According to HSE06 on r²SCAN geometries, a Zn atom (bonded to 3 O at 1.86 to 1.93 Å) in low-density a-InGaZnO4 model with ρ = 5.24 g·cm⁻³ (undefected host, quenched structure no. 1) (remark: such values missed their lab check; a learned potential made the glass) has a ⁶⁷Zn quadrupole coupling C_Q (eQV_zz/h) of 50.9 MHz.

At the r²SCAN level, a Zn atom (bonded to 4 O; to 5 O without the defect; 2.43 Å from the defect) at interstitial H (charge -1; as a hydroxyl; nearest metals Zn at 2.4 Å, Zn at 2.5 Å, Zn at 2.6 Å, Ga at 2.6 Å and Zn at 3.0 Å) in amorphous In-Ga-Zn-O (In:Ga:Zn = 1:3:6) (remark: such values missed their lab check; a learned potential made the glass; metals trap two of the electrons, and in HSE06 such forms are almost never as stable as charge +1; includes a lasting rearrangement of the glass) shows a ⁶⁷Zn quadrupole coupling C_Q (eQV_zz/h) of -22.3 MHz and an asymmetry parameter of the nuclear quadrupole interaction of 0.86.